formula & symmetry & functional & result \\
\hline
BiSbSe2Te & R3m & DFT (LDA) & formation energy -0.26 eV/atom \\
SrSnSe2 & Fd-3m & PET-MAD-S 1.6 (machine-learned potential) & transverse speed of sound in a polycrystal 2.376 km/s; elastic Debye temperature 254.4 K \\